| compound | symmetry | theory | density of states N(E) averaged over approximately E$_F$ ± 0.2 eV [states/eV per atom] | Fermi velocity averaged over the Fermi surface [10⁵ m/s] |
|---|---|---|---|---|
| Pt2InSn | P4/mmm | BEEF-vdW | 0.373 | 7.782 |